Computed values

| Formula | Case | Theory | Remark | Result |
|---|---|---|---|---|
| bare Cu(111) | C atom (bonded to 3 C and As) of intact adsorbed AsH2(tBu), coverage 1.14 per nm² | r2SCAN ΔSCF on r2SCAN+rVV10 geometries | not checked against measurements | initial-state part of the C 1s shift (relative to C bonded to 3 C and As in gaseous AsH2(tBu), after adding the adsorbate-free surface's work function) 1.51 eV |
| adsorbate-free hexagonal La2O3(0001) | C atom (bonded to 3 H and Si; one of 6 alike) of intact adsorbed SiMe3(NHSiMe3), adsorbate coverage of 0.83 per nm² | r2SCAN ΔSCF on r2SCAN+rVV10 geometries | not checked against measurements | initial-state part of the C 1s shift (relative to C bonded to 3 H and Si in gaseous SiMe3(NHSiMe3)) 0.38 eV |
| bare Ru(0001) | C atom (bonded to 3 H and C; C-C 1.51 Å) of intact adsorbed (3-aminopropyl)triethoxysilane, coverage 0.63 per nm² | r2SCAN ΔSCF on r2SCAN+rVV10 geometries | not checked against measurements | initial-state part of the C 1s shift (relative to C bonded to 3 H and C in gaseous APTES, after adding the adsorbate-free surface's work function) 2.35 eV |
| bare C54-TiSi2(001) | C atom (bonded to 3 H and Si; one of 3 alike) of intact adsorbed SiMe3(OMe), coverage 0.64 per nm² | r2SCAN ΔSCF on r2SCAN+rVV10 geometries | not checked against measurements; the thin slab distorts; the surface is metastable, as it has a lower form; at best metastable, as a reacted form is lower; a bond of the surface opens | initial-state part of the C 1s shift (relative to C bonded to 3 H and Si in gaseous SiMe3(OMe), after adding the adsorbate-free surface's work function) 0.91 eV |
| clean (110) surface of tungsten | C atom (in C6H5CoO; bonded to H, 2 C and Co; one of 5 alike) of the adsorbed product of the step CoCp(CO)2 → Co(C5H5)(CO)* + CO*, adsorbate coverage of 0.88 per nm² | r2SCAN ΔSCF on r2SCAN+rVV10 geometries | not checked against measurements; the product may have lower forms | initial-state part of the C 1s shift (relative to C bonded to H, 2 C and Co in gaseous CoCp(CO)2, after adding the adsorbate-free surface's work function) 0.74 eV |
| nitrided SiO2 on the 4H-SiC{0001} faces | C atom (bonded to 4 Si at 1.88 to 1.91 Å; 2.8 Å from the defect's centre; 1.3 Å into the 4H-SiC from the interface at the Si face (0001) of 4H-SiC) at interstitial H (charge 0; spin moment 1 μB; 1.5 Å into the amorphous SiO2 from the interface at the Si face (0001) of 4H-SiC) in a stack | PBEsol ΔSCF on HSE06 geometries | atoms' shifts narrowly missed their lab check; one small model of the interface; includes a wider rearrangement of the stack; atoms move off their sites | initial-state C 1s binding energy shift relative to the same atom in the defect-free structure 1.55 eV; screening part of the defect-induced C 1s core-level shift (same atom, with vs. without the defect) -0.17 eV |
| α-cristobalite SiO2(101) with 4.9 NH2 per nm² | C atom (in CHO; bonded to H and O, and to N of the surface) of reacted CO (turned into CH2NO (with NH2 from the slab, on Si)), coverage 0.61 per nm² | r2SCAN ΔSCF on r2SCAN+rVV10 geometries | not checked against measurements; one of several forms of this termination; the surface is metastable, as it has a lower form; other products may be lower | C 1s CLS in the initial-state approximation, relative to C bonded to O in isolated CO molecules -0.95 eV |
| bare cubic TaN(100), distorted | C atom (in C12H30N4W; bonded to 3 H and C; one of 6 alike) of reacted W(NtBu)2(NMe2)2 (split into C10H24N3W (on N and Ta) and C2H6N (on Ta)), coverage 0.65 per nm² | r2SCAN ΔSCF on r2SCAN+rVV10 geometries | not checked against measurements; the thin slab distorts; the surface is metastable, as it has a lower form; the slab is probably too thin, so it may be 0.4 eV off; other products may be lower | initial-state part of the C 1s shift (relative to C bonded to 3 H and C in gaseous W(NtBu)2(NMe2)2, after adding the adsorbate-free surface's work function) 0.64 eV |